[DFT-PBEsol] orthorhombic CoPt2Ni(110) slab in Pmmm, 6.4 Å film: density of states N(E) averaged over approximately EF ± 0.2 eV = 1.279 states/eV per atom, spin polarization around the Fermi energy = -67.90 %, maximum local spin moment = 2.094 μB
[PBE0@PBE] tetragonal CaCdF4(101) slab in P4/mmm, 9.5 Å film: calculated energy gap = 7.04 eV
[DFT-PBEsol] hexagonal ScAuGe(11-20) slab in P63mc, 6.5 Å film (remark: doubtful: the cells may differ in a second way, such as a distortion that only some of them made, so their differences needn't come from the stated change): work function φ = 4.46 eV
[DFT-PBEsol] NbSn2 in Fddd, (010) surface, 7.4 Å film: density of states N(E) averaged over approximately EF ± 0.2 eV = 0.749 states/eV per atom